Compound	Space group	Case	Functional	Remark	Result
CoNiSi4	C2/m	-0.8% biaxial strain in the (001) plane	DFT (PBEsol)	-	maximum first-shell bond length around nickel 2.340 Å; strain component in the direction normal to (001) 0.853 %
Sn2Ge5Pb	R3m	-	DFT (LDA)	-	density of states N(E) averaged over approximately EF ± 0.2 eV 0.135 states/eV per atom
LuPtSn2	P4/mmm	-	DFT (PBEsol)	doubtful	average nearest-neighbor distance 3.053 Å
MnCoNi2	Pmmm	-	DFT (LDA)	-	density of states N(E) averaged over approximately EF ± 0.4 eV 1.454 states/eV per atom; maximum local spin moment 2.426 μ_B
Fe2PtNi5	P4/mmm	+1% uniaxial strain along [001], other dimensions held	DFT (PBEsol)	-	average nearest-neighbor distance 2.487 Å; smallest first-neighbour distance of nickel 2.474 Å; maximum first-shell bond length around nickel 2.579 Å
GaAlAs2	P3m1	-2.4% biaxial strain in the (0001) plane, other dimensions held	mBJ	-	theoretical bandgap 1.76 eV
TaSnSi	P3212	-	PET-OMat-S (machine-learned potential)	without LO-TO splitting	highest Γ-point phonon frequency 311 cm⁻¹
In2ScAlO6	R-3	-	SevenNet-l3i5 (machine-learned potential)	without LO-TO splitting	highest Γ-point phonon frequency 645 cm⁻¹